{"compound": "BaCaCu8P4", "space_group": "C2/m", "system": "-0.75% biaxial strain in the (100) plane", "method": "DFT-r2SCAN", "lattice parameter a [Å]": 7.888, "b-axis length [Å]": 7.933, "c [Å]": 7.490, "theoretical density [g/cm^3]": 5.934, "mean nearest-neighbour distance [Å]": 2.408, "min. Ba–1NN distance [Å]": 3.248}
{"compound": "hexagonal TaAl2", "space_group": "P6_422", "method": "DFT-r2SCAN", "lattice parameter a [Å]": 4.991, "c [Å]": 6.924, "theoretical density [g/cm^3]": 7.834, "mean nearest-neighbour distance [Å]": 2.710, "minimum Al–neighbor distance d_min [Å]": 2.710}
{"compound": "hcp argon", "space_group": "P6_3/mmc", "system": "under an applied pressure of 4 GPa", "observed": "Ar (fcc, Fm-3m) at ambient pressure: density = 1.771 g/cm³ (0 K); Ar (β (hcp, Mg type), P63/mmc) at ambient pressure: a = 3.76, c = 6.141 Å", "method": "HSE06+D3", "lattice parameter a [Å]": 3.378, "c [Å]": 5.515, "theoretical density [g/cm^3]": 2.435, "mean nearest-neighbour distance [Å]": 3.377, "min. Ar–1NN distance [Å]": 3.377, "longest Ar bond length in the first coordination shell [Å]": 3.378}
{"compound": "tetragonal Ca3LaPd4", "space_group": "P4/mmm", "method": "DFT-PBEsol", "lattice parameter a [Å]": 3.537, "c [Å]": 13.87, "theoretical density [g/cm^3]": 6.554, "mean nearest-neighbour distance [Å]": 3.028}
{"compound": "MnCo4Ni4", "space_group": "I4/mmm", "method": "DFT-PBEsol", "lattice parameter a [Å]": 7.411, "c [Å]": 3.478, "theoretical density [g/cm^3]": 9.135, "mean nearest-neighbour distance [Å]": 2.413}
{"compound": "rhombohedral Y3C2", "space_group": "R-3m", "system": "under an applied pressure of 5 GPa", "method": "DFT-r2SCAN", "lattice parameter a [Å]": 3.565, "c [Å]": 27.12, "theoretical density [g/cm^3]": 4.851, "mean nearest-neighbour distance [Å]": 2.404, "avg. 1NN shell distance (Y site) [Å]": 2.474}
{"compound": "Fe4IrGa5", "space_group": "P4/mmm", "method": "DFT-PBEsol", "lattice parameter a [Å]": 2.898, "c [Å]": 14.35, "theoretical density [g/cm^3]": 10.53, "mean nearest-neighbour distance [Å]": 2.488}
{"compound": "orthorhombic cadmium tin diarsenide (CdSnAs2)", "space_group": "Ama2", "system": "+1.5% equibiaxial strain in (001)", "observed": "unstrained CdSnAs2 (chalcopyrite, I-42d): density = 5.72 g/cm³", "method": "DFT-r2SCAN", "lattice parameter a [Å]": 8.818, "b-axis length [Å]": 8.797, "c [Å]": 11.91, "theoretical density [g/cm^3]": 5.480, "mean nearest-neighbour distance [Å]": 2.615, "min. Sn–1NN distance [Å]": 2.551}